{"compound": "methylated a-SiO2 slab modeling SiOCH, bearing 2.8 Si-CH3 groups and 1.4 OH groups per nm²", "system": "reaction OH* + PhCOOH → C7H5O2* + H2O (PhCOOH = benzoic acid), 1.45 nm² cell, gas at 10 Pa", "method": "transition-state theory on r2SCAN+rVV10", "remark": "not checked against measurements; one patch of a glass that a learned potential made; the slab may have a lower form", "kB T² d ln k_des/dT for the gaseous product at 250 °C [eV]": 0.37, "log10 of the attempt frequency for desorption of the volatile product in s⁻¹ at 250 °C": 14.5, "base-10 logarithm of the product desorption rate constant in s⁻¹ at 250 °C": 11.0}
{"compound": "a-Al2O3 (7.2 OH/nm²)", "system": "reaction O-H* + MoOCl4 → O-MoOCl3* + HCl, 1.11 nm² cell, gas at 10 Pa", "method": "transition-state theory on optB88-vdW//r2SCAN+rVV10", "remark": "not checked against measurements; one patch of a glass that a learned potential made; other bonds change too; the slab has a lower form", "kB T² d ln k_des/dT for the gaseous product at 250 °C [eV]": 0.45, "base-10 logarithm of the product desorption rate constant in s⁻¹ at 250 °C": 10.1}
{"compound": "a-HfO2 (6.7 OH/nm²)", "system": "reaction O-H* + Hf(NMe2)4 → O-Hf(NMe2)3* + HNMe2 (Hf(NMe2)4 = tetrakis(dimethylamido)hafnium) at a full inhibitor layer of pyrrole (bound by pyrrole + OH* → C4H4N* + H2O; 3.3 per nm²), less one molecule per cell,, 1.19 nm² cell, gas at 10 Pa", "method": "transition-state theory on ωB97M-V//r2SCAN+rVV10", "remark": "not checked against measurements; one patch of a glass that a learned potential made; with estimated vibrations", "kB T² d ln k_des/dT for the gaseous product at 250 °C [eV]": 1.43, "base-10 logarithm of the product desorption rate constant in s⁻¹ at 250 °C": 5.5}
{"compound": "β-Si3N4(0001) with 6.0 OH and 6.0 NH per nm²", "system": "reaction Ru(tmm)(CO)3 → Ru(tmm)(CO)2* + CO (Ru(tmm)(CO)3 = tricarbonyl(trimethylenemethane)ruthenium), 1.50 nm² cell, gas at 10 Pa", "method": "transition-state theory on rev-vdW-DF2//r2SCAN+rVV10", "remark": "not checked against measurements; the slab has a lower form; with estimated vibrations", "kB T² d ln k_des/dT for the gaseous product at 250 °C [eV]": 0.16, "base-10 logarithm of the product desorption rate constant in s⁻¹ at 250 °C": 12.0}